Computed values

We ran DFT-r2SCAN on Li3SbO4 [I4/mmm] and found that its density is 4.70 g/cm³ and its cohesive energy is 4.29 eV/atom.
When CaAuCd intermetallic [No. 189] is calculated with DFT-r2SCAN, the density is 8.19 g/cm³, the cohesive energy is 2.86 eV/atom and the states at Fermi level is 0.54 per eV per atom.
When Li2BeGeS4 [I-4] is calculated with DFT-r2SCAN, the density is 2.52 g/cm³ and the energy above competing phases is -13 meV/atom.
When rubidium potassium phosphide (Rb2KP) [No. 194] is calculated with LAK, the density is 2.66 g/cm³ and the energy above competing phases is -8 meV/atom.
When BiSb(BO3)2 [No. 7] is calculated with DFT-r2SCAN, the density is 5.57 g/cm³, the energy above competing phases is 50 meV/atom and the cohesive energy is 5.38 eV/atom.
We ran r2SCAN+U on CuMnF4 [Pc] and found that its density is 4.65 g/cm³ and its energy above competing phases is 2 meV/atom.
We ran r2SCAN+rVV10 on zinc indium tin antimonide (ZnIn2SnSb4) [No. 121] and found that its density is 5.69 g/cm³, its energy above competing phases is 5 meV/atom and its cohesive energy is 2.84 eV/atom.
We ran r2SCAN+rVV10 on copper niobium selenide (CuNb3Se6) [No. 189] and found that its density is 6.41 g/cm³, its energy above competing phases is 79 meV/atom, its cohesive energy is 4.91 eV/atom and its states at Fermi level is 0.65 per eV per atom.
We ran DFT-r2SCAN on GdCo2B2C [No. 139] and found that its density is 7.94 g/cm³.
When GaAlO3 [R3c] is calculated with DFT-r2SCAN, the density is 5.32 g/cm³ and the cohesive energy is 5.67 eV/atom.
When BaRu2O5Cl2 [No. 5] is calculated with DFT-r2SCAN, the density is 4.67 g/cm³, the energy above competing phases is 137 meV/atom and the cohesive energy is 4.61 eV/atom.
When rubidium protactinium selenide (RbPaSe3) [No. 62] is calculated with r2SCAN+rVV10, the density is 5.76 g/cm³, the energy above competing phases is 18 meV/atom and the cohesive energy is 4.73 eV/atom.
We ran DFT-PBE on Fe2B2O5 [P-1] and found that its density is 3.97 g/cm³, its energy above competing phases is 111 meV/atom and its cohesive energy is 5.91 eV/atom.
When Lu3Zn4 intermetallic [No. 139] is calculated with DFT-r2SCAN, the density is 9.45 g/cm³, the cohesive energy is 3.00 eV/atom and the states at Fermi level is 0.41 per eV per atom.
We ran DFT-r2SCAN on LiEuAlO3 [Cc] and found that its density is 5.03 g/cm³, its energy above competing phases is 82 meV/atom and its cohesive energy is 5.55 eV/atom.
When Li2LaBO4 [I-42m] is calculated with DFT-r2SCAN, the density is 4.77 g/cm³, the energy above competing phases is 89 meV/atom and the cohesive energy is 5.87 eV/atom.
We ran DFT-r2SCAN on lutetium titanium germanide (LuTiGe) [No. 129] and found that its density is 8.22 g/cm³, its energy above competing phases is -53 meV/atom, its cohesive energy is 5.08 eV/atom and its states at Fermi level is 0.40 per eV per atom.
We ran DFT-r2SCAN on Ag3Hg(PO4)2 [No. 12] and found that its density is 6.64 g/cm³, its cohesive energy is 4.09 eV/atom and its states at Fermi level is 0.315 per eV per atom.
We ran DFT-r2SCAN on thallium bismuth oxide (TlBi2O6) [No. 162] and found that its density is 9.08 g/cm³, its energy above competing phases is 119 meV/atom, its cohesive energy is 3.47 eV/atom and its states at Fermi level is 0.17 per eV per atom.
We ran DFT-r2SCAN on yttrium platinum germanide (YPt2Ge2) [No. 139] and found that its density is 11.22 g/cm³, its energy above competing phases is 89 meV/atom, its cohesive energy is 5.51 eV/atom and its states at Fermi level is 0.49 per eV per atom.
In the lab, Sr (Fm-3m) shows a density of 2540 kg/m³ (293 K) and a cohesive energy of 164 kJ/mol, or 1.7 eV per atom (0 K). We ran DFT-r2SCAN on α-Sr (non-spin-polarized) and found that its density is 2.56 g/cm³, its cohesive energy is 1.79 eV/atom and its states at Fermi level is 1.539 per eV per atom.
When Ti2Ni3Si [P63/mmc] is calculated with DFT-r2SCAN, the density is 6.71 g/cm³, the energy above competing phases is 19 meV/atom, the cohesive energy is 5.30 eV/atom and the states at Fermi level is 0.86 per eV per atom.
Measurements on MnSO4 (α, Cmcm) find a density of 3.46 g/cm³ (X-ray density, from lattice constants). When MnSO4 [No. 43] is calculated with r2SCAN+U, the density is 3.17 g/cm³.
Measurements on Ni2AlO2(BO3) (Pbam) find a density of 4.65 g/cm³ (X-ray density, X-ray diffraction). We ran r2SCAN+U on ludwigite-type Ni2AlO2(BO3) and found that its density is 4.87 g/cm³ and its energy above competing phases is -24 meV/atom.